Simulation summary

Formula	Case	Theory	Remark	Result
gaseous tin tetrafluoride (SnF4)	Sn atom (bonded to 4 F), isolated molecular species	RPBE ΔSCF on r²SCAN+rVV10 geometries	-	core-level Sn 3d5/2 binding-energy shift (relative to Sn bonded to 4 C in gaseous SnMe4) 4.64 eV
(101) surface of α-cristobalite SiO<sub>2</sub> with a single-silanol density of 4.9 nm⁻²	Sn atom (in C4H12N2Sn; bonded to 2 N, and to O of the surface) of the adsorbed product of the step O-Sn(NMe2)3* + H → O-Sn(NMe2)2* + HNMe2 (earlier: Sn(NMe2)4 binds at O-H and loses NMe2 as HNMe2), areal coverage of 0.61 per square nanometer	PBEsol ΔSCF on r²SCAN+rVV10 geometries	not checked against measurements; the product may have lower forms	core-level Sn 3d5/2 binding-energy shift (relative to Sn bonded to 4 N in gaseous Sn(NMe2)4) 0.45 eV
bare rutile SnO2(110)	surface Sn atom (bonded to 5 O; 1.6 Å below the surface's top heavy atom; one of 6 alike)	HSE06 ΔSCF on r²SCAN+rVV10 geometries	its lab check passed, but had no case like this; less sure, as electrons probably drifted into a level that the hole pulls down	Sn 3d5/2 binding energy shift relative to the substrate peak 0.92 eV
gaseous tin tetrabromide (SnBr4)	Sn atom (bonded to 4 Br), isolated molecular species	r²SCAN ΔSCF on r²SCAN+rVV10 geometries	-	core-level Sn 3d5/2 binding-energy shift (relative to Sn bonded to 4 C in gaseous SnMe4) 3.25 eV; initial-state part of the Sn 3d5/2 shift (relative to Sn bonded to 4 C in gaseous SnMe4) 3.48 eV; final-state (screening) part of the Sn 3d5/2 shift (relative to Sn bonded to 4 C in gaseous SnMe4) -0.23 eV
Mo(110) (clean surface)	Sn atom (bonded to 4 N, and to 2 Mo of the surface) of intact adsorbed Sn(NMe2)4, areal coverage of 0.89 per square nanometer	RPBE ΔSCF on r²SCAN+rVV10 geometries	not checked against measurements; at best metastable, as a reacted form is lower	core-level Sn 3d5/2 binding-energy shift (relative to Sn bonded to 4 N in gaseous Sn(NMe2)4, after adding the adsorbate-free surface's work function) -1.45 eV
gaseous tetrakis(dimethylamido)tin (Sn(NMe2)4)	Sn atom (bonded to 4 N), isolated molecular species	HSE06 ΔSCF on r²SCAN+rVV10 geometries	-	core-level Sn 3d5/2 binding-energy shift (relative to Sn bonded to 4 C in gaseous SnMe4) 0.30 eV
bare NiAl(110) surface	Sn atom (bonded to 4 N, and to Ni of the surface) of intact adsorbed Sn(NMe2)4, areal coverage of 1.08 per square nanometer	PBEsol ΔSCF on r²SCAN+rVV10 geometries	not checked against measurements; partly dissociated, with a bond stretched by over 18%	core-level Sn 3d5/2 binding-energy shift (relative to Sn bonded to 4 N in gaseous Sn(NMe2)4, after adding the adsorbate-free surface's work function) -0.81 eV
gaseous bis(bis(trimethylsilyl)amido)tin (Sn(hmds)2)	Sn atom (bonded to 2 N), isolated molecular species	r²SCAN ΔSCF on r²SCAN+rVV10 geometries	-	core-level Sn 3d5/2 binding-energy shift (relative to Sn bonded to 4 C in gaseous SnMe4) 0.51 eV; initial-state part of the Sn 3d5/2 shift (relative to Sn bonded to 4 C in gaseous SnMe4) 0.87 eV; final-state (screening) part of the Sn 3d5/2 shift (relative to Sn bonded to 4 C in gaseous SnMe4) -0.36 eV